Calculated properties

| compound | symmetry | functional | remark | result |
|---|---|---|---|---|
| Ba2SiF8 | C2/m, No. 12 | PBEsol+D3 | doubtful | harmonic average of the effective mass of holes over crystal directions 2.485 m_0 |
| RbK3Cu4O4 | Imm2, No. 44 | r²SCAN+D4 | doubtful | harmonic average of the effective mass of holes over crystal directions 0.746 m_0 |
| Mg3Hg2ZnS6 | P3m1, No. 156 | r2SCAN | - | harmonic average of the effective mass of holes over crystal directions 0.447 m_0 |
| NaAg3SiSe4 | P-43m, No. 215 | MS1 | - | harmonic average of the effective mass of holes over crystal directions 0.651 m_0 |
| Sr4SSe3 | Pmmm, No. 47 | r²SCAN+D3(BJ)-ATM | - | harmonic average of the effective mass of holes over crystal directions 0.488 m_0; largest normal-mode wavenumber at the simulation cell's Brillouin-zone center 212.7 1/cm |
| NaLi2AuI4 | I-42m | PBEsol | - | harmonic average of the effective mass of holes over crystal directions 1.023 m_0; G_VRH 3.54 GPa; VRH Young's modulus 9.95 GPa; elastic stiffness c11 21.35 GPa; elastic stiffness c12 15.47 GPa |
| Na2LiWO3F3 | R3 | AK13 | doubtful | harmonic average of the effective mass of holes over crystal directions 8.168 m_0 |
| RbCsIn2Se4 | P-6m2 | LDA (VWN) | - | harmonic average of the effective mass of holes over crystal directions 0.628 m_0 |
| SrSnF6 | R-3m, No. 166 | PBEsol | doubtful | harmonic average of the effective mass of holes over crystal directions 2.724 m_0 |
| CdZn3Se2STe | Cm, No. 8 | PBEsol | - | harmonic average of the effective mass of holes over crystal directions 0.221 m_0; G_VRH 23.71 GPa; VRH Young's modulus 62.79 GPa; Poisson's ratio (Voigt–Reuss–Hill average) 0.324; longitudinal sound speed in the polycrystalline material 4.120 km/s |
| Cs2CdSe2 | Ibam, No. 72 | r²SCAN+D3(BJ)-ATM | doubtful | harmonic average of the effective mass of holes over crystal directions 1.612 m_0 |
| Ti2PtNiGe2 | P-4m2 | r2SCAN | - | harmonic average of the effective mass of holes over crystal directions 0.696 m_0 |
| Nb2O2I3Br | P1 | HSE06+D3(BJ) | doubtful | harmonic average of the effective mass of holes over crystal directions 3.055 m_0 |
| BaCaTiSnO6 | F-43m, No. 216 | PBEsol | doubtful | harmonic average of the effective mass of holes over crystal directions 1.096 m_0 |
| CsLiS | R-3m, No. 166 | PBEsol | doubtful | harmonic average of the effective mass of holes over crystal directions 2.138 m_0 |
| Ga4Se3S | P63mc, No. 186 | r²SCAN+D3(BJ) | - | harmonic average of the effective mass of holes over crystal directions 0.367 m_0 |
| CdP2O6 | P-31m, No. 162 | HSE06 | doubtful | harmonic average of the effective mass of holes over crystal directions 1.282 m_0 |
| GaBi3SeTe5 | Pm, No. 6 | r²SCAN+rVV10 | doubtful: the gap is so narrow that the bands may be inverted | harmonic average of the effective mass of holes over crystal directions 0.364 m_0 |
| K2N3Br | P4/mbm | revTPSS | doubtful | harmonic average of the effective mass of holes over crystal directions 1.990 m_0 |
| Bi2Sb2S2Te3Se | Cm | HSE06+D3(BJ) | - | harmonic average of the effective mass of holes over crystal directions 0.067 m_0; alloy formation enthalpy from the C2/m parent compounds BiSbSTe2 and BiSbSSe2 9.949 meV per atom |
| MgSc2Se4 | I-42m | PBEsol | - | harmonic average of the effective mass of holes over crystal directions 1.481 m_0; G_VRH 7.39 GPa; VRH Young's modulus 20.07 GPa; elastic stiffness c11 28.51 GPa; elastic stiffness c12 23.76 GPa |
| BaSr2H3O3Br3 | R3 | LDA | - | harmonic average of the effective mass of holes over crystal directions 0.974 m_0; alloy formation enthalpy from the P3m1 parent compounds SrHOBr and BaHOBr -1.573 meV per atom |
| Zn6S5Te | Cm, No. 8 | optPBE-vdW | - | harmonic average of the effective mass of holes over crystal directions 0.324 m_0 |
| Sr2ZrO3F2 | P4/nmm, No. 129 | r2SCAN | - | harmonic average of the effective mass of holes over crystal directions 1.597 m_0 |
| Na2AuCoO4 | Cm | PBEsol | doubtful: it relaxed to a cell whose proportions differ from the given one's by over 8% | harmonic average of the effective mass of holes over crystal directions 4.228 m_0; G_VRH 18.41 GPa; VRH Young's modulus 48.94 GPa; largest single-site spin moment (m_max) 1.453 μ_B; Poisson's ratio (Voigt–Reuss–Hill average) 0.329; longitudinal sound speed in the polycrystalline material 3.647 km/s |
| Mg2Zn4Se5Te | P3, No. 143 | HSE06 | - | harmonic average of the effective mass of holes over crystal directions 0.389 m_0; G_VRH 22.55 GPa; VRH Young's modulus 59.43 GPa; elastic stiffness c11 87.26 GPa; elastic stiffness c12 42.47 GPa; elastic stiffness c13 33.55 GPa |
| Y2SnTe4 | C2/m, No. 12 | r2SCAN | - | harmonic average of the effective mass of holes over crystal directions 0.619 m_0 |
| SrMg4S2O3 | Cm | PBEsol | doubtful | harmonic average of the effective mass of holes over crystal directions 0.951 m_0 |
| Li4CuNCl2 | Immm, No. 71 | PBEsol | - | harmonic average of the effective mass of holes over crystal directions 1.020 m_0; G_VRH 22.88 GPa; VRH Young's modulus 57.79 GPa; largest normal-mode wavenumber at the simulation cell's Brillouin-zone center 817.6 1/cm; Poisson's ratio (Voigt–Reuss–Hill average) 0.263; longitudinal sound speed in the polycrystalline material 5.458 km/s |
| RbKMg2Sb2 | P4mm | HLE17 | doubtful | harmonic average of the effective mass of holes over crystal directions 0.665 m_0 |
| SrMgTl2Cl6 | R-3, No. 148 | HSE06 | doubtful | harmonic average of the effective mass of holes over crystal directions 3.227 m_0 |
| Au2Al2Se3S | P1, No. 1 | r2SCAN | - | harmonic average of the effective mass of holes over crystal directions 0.423 m_0; largest normal-mode wavenumber at the simulation cell's Brillouin-zone center 405.3 1/cm; alloy formation enthalpy from the P2/c parent compounds AuAlS2 and AuAlSe2 7.960 meV per atom |